Computed values

Mg3Pb3Se2Te4 in No. 156 / HSE12s / calculated energy band gap: 0.8 eV
AlSbSe in No. 8 / HSE06 / calculated energy band gap: 1.7 eV
RbTe in No. 55, +2.4% [100] uniaxial strain / GW (G0W0@PBE) / calculated energy band gap: 2.1 eV
Y6Sc2CN in P4/mmm, on the lattice of Y6Ga2CN / HSE06 / calculated energy band gap: 0.0 eV
Ta3WSi2C6 in No. 156 / HSE06 / calculated energy band gap: 0.0 eV
Mn2C in P63/mmc / HSE06 / calculated energy band gap: 0.0 eV
MgCdHg2Se4 in No. 2, (010) in-plane biaxial strain of +2.4%, no out-of-plane cell relaxation / LC-ωPBE / calculated energy band gap: 6.7 eV
C2H8N2 in No. 14 / DSH / calculated energy band gap: 8.1 eV